tetragonal Ti2Ni2Ga (space group P4/mbm), neutral Ni vacancy defect (VNi), 30-atom supercell, referenced to the pure elements; AM05 (remark: doubtful: it includes the strain energy of another functional's geometry); E_f: 1.2 eV
monoclinic Ti3SiO8 (space group Pm), neutral O vacancy defect (VO) (site 5 of 8), 24-atom supercell, referenced to the pure elements; hybrid DFT (HSE06) (remark: doubtful: it includes the strain energy of another functional's geometry); E_f: 5.4 eV
trigonal ordered Ta1.75Nb0.25C (space group P3m1), neutral Ta vacancy defect (VTa) (site 7 of 7), 48-atom supercell, referenced to the pure elements; hybrid DFT (HSE06) (remark: doubtful: it includes the strain energy of another functional's geometry); E_f: 5.8 eV
monoclinic Ge2Sb4S3Te5 (space group Cm), neutral antisite S on the Sb sublattice (SSb) (next to 3 S and 3 Te), 42-atom supercell, referenced to the pure elements; DFT (LDA) (remark: doubtful: it includes the strain energy of another functional's geometry); E_f: 1.5 eV
tetragonal La8Ge5Sb (space group I-4), neutral interstitial La (La_i), 28-atom supercell, referenced to the pure elements; vdW-DF2 (remark: doubtful: it includes the strain energy of another functional's geometry); E_f: 3.3 eV
trigonal ordered InSe0.875S0.125 (space group P3m1), neutral interstitial F (F_i), 48-atom supercell, referenced to the pure elements; r2SCAN+D4 (remark: doubtful: it includes the strain energy of another functional's geometry); E_f: -2.6 eV
Sr2Cu4GeP3 (space group P-4m2), neutral Ge interstitial, 40-atom cell, from the pure elements; hybrid DFT (HSE06) (remark: doubtful: it includes the strain energy of another functional's geometry); E_f: 3.4 eV
tetragonal Ba2MgAl3Ge4 (space group P-4m2), neutral Ge vacancy defect (VGe) (site 3 of 3), 30-atom supercell, referenced to the pure elements; DFT-PBEsol; E_f: 2.0 eV
hexagonal Sc5Ir3 (space group P6_3/mcm), neutral Sc vacancy defect (VSc) (3-fold site), 32-atom supercell, Sc-rich conditions; DFT-PBEsol; E_f: 3.4 eV
orthorhombic Ag2Cu3Al8 (space group Cmmm), neutral Al vacancy defect (VAl) (11-fold site), 26-atom supercell, referenced to the pure elements; r2SCAN+rVV10; E_f: 0.5 eV
hexagonal YNi4Ga6 (space group P-6m2), neutral Ni vacancy defect (VNi) (9-fold site), 33-atom supercell, referenced to the pure elements; PET-OMat-S (machine-learned potential); E_f: 0.8 eV
monoclinic Ru5Al6 (space group C2/m), neutral interstitial Ru (Ru_i), 33-atom supercell, Al-rich conditions; DFT-PBEsol (remark: doubtful: it relaxed to a cell whose proportions differ from the given one's by over 8%); E_f: -0.1 eV
tetragonal Sr2Pd3InSn4 (space group P-4m2), neutral Pd vacancy defect (VPd) (8-fold site), 30-atom supercell, referenced to the pure elements; optB88-vdW (remark: doubtful: it includes the strain energy of another functional's geometry); E_f: 1.1 eV
orthorhombic RuCu3Al8 (space group C222), neutral Cu vacancy defect (VCu) (site 3 of 3), 36-atom supercell, referenced to the pure elements; DFT-PBEsol; E_f: 1.3 eV
monoclinic SrAgVTe3 (space group P2_1/m), neutral antisite vanadium on the Ag sublattice, 24-atom supercell, referenced to the pure elements; DFT-PBEsol; E_f: 0.5 eV
cubic Fe12PtPd3 (space group Im-3m), neutral Fe vacancy defect (VFe), 32-atom supercell, referenced to the pure elements; MS-B86bl (remark: doubtful: it includes the strain energy of another functional's geometry); E_f: 1.2 eV
triclinic Ca3Cu8Ga3 (space group P-1), neutral antisite Ga on the Cu sublattice (GaCu) (next to 3 Ca, 3 Cu and 4 Ga), 28-atom supercell, referenced to the pure elements; hybrid DFT (HSE06) (remark: doubtful: it includes the strain energy of another functional's geometry); E_f: -0.2 eV
orthorhombic Si8C7Ge (space group Amm2), neutral antisite Ge on the Si sublattice (GeSi) (site 1 of 4), 32-atom supercell, referenced to the pure elements; DFT (r2SCAN); E_f: 1.0 eV
FePd9Ag2 (space group P4/mmm), neutral Pd vacancy (site 2 of 4), 24-atom cell, from the pure elements; optPBE-vdW (remark: doubtful: it includes the strain energy of another functional's geometry); E_f: 0.9 eV
tetragonal NbNi2 (space group I4/mmm), neutral Nb vacancy defect (VNb), 27-atom supercell, Ni-rich conditions; mBEEF (remark: doubtful: it includes the strain energy of another functional's geometry); E_f: 2.9 eV
tetragonal Sn2Ge5Si5 (space group P-4m2), neutral interstitial Cu (Cu_i), 48-atom supercell, referenced to the pure elements; DFT (r2SCAN); E_f: 1.6 eV
monoclinic Pb3Zn2S5 (space group Cm), neutral Pb vacancy defect (VPb) (site 3 of 3), 30-atom supercell, referenced to the pure elements; DFT-PBEsol; E_f: 2.2 eV
CaSb2O4 (space group C2/m), neutral Li interstitial, 28-atom cell, from the pure elements; DFT (LDA) (remark: doubtful: it includes the strain energy of another functional's geometry); E_f: -0.5 eV
HfZr3V2N6 (space group P-1), neutral N interstitial, 24-atom cell, from the pure elements; DFT (r2SCAN); E_f: 3.5 eV
triclinic ordered Sn0.4375Ge0.5625 (space group P1), neutral Sn vacancy defect (VSn) (site 6 of 7), 32-atom supercell, Sn-rich conditions; PET-OMat-S (machine-learned potential); E_f: 1.5 eV
rhombohedral Sc8Si3Te4Se (space group R-3m), neutral Sc vacancy defect (VSc) (next to 3 Si and 3 Te), 32-atom supercell, referenced to the pure elements; hybrid DFT (HSE06) (remark: doubtful: it includes the strain energy of another functional's geometry); E_f: 3.8 eV
monoclinic Rb2ZnAsH (space group P2_1/m), neutral H vacancy defect (VH), 30-atom supercell, referenced to the pure elements; r2SCAN+D4; E_f: 1.1 eV
hexagonal UCr6P4 (space group P-6m2), neutral antisite Cr on the P sublattice (CrP) (9-fold site), 33-atom supercell, referenced to the pure elements; r2SCAN+rVV10; E_f: 3.1 eV
tetragonal Hf5MoSi4 (space group P4/m), neutral interstitial Hf (Hf_i), 30-atom supercell, referenced to the pure elements; PET-MAD-S 1.6 (machine-learned potential); E_f: 4.6 eV
tetragonal ThSiSe (space group I4/mmm), neutral Se vacancy defect (VSe), 30-atom supercell, referenced to the pure elements; r2SCAN+D4; E_f: 4.4 eV
cubic TcSi (space group P2_13), neutral antisite Si on the Tc sublattice (SiTc), 32-atom supercell, Tc-rich conditions; OFR2 (remark: doubtful: it includes the strain energy of another functional's geometry); E_f: 2.7 eV
rhombohedral GaBPAs (space group R3m), neutral P vacancy defect (VP), -1.2% biaxial strain in the (0001) plane of the ordered structure, 28-atom supercell, referenced to the pure elements; DFT (r2SCAN) (remark: doubtful: it includes the strain energy of another functional's geometry); E_f: 1.6 eV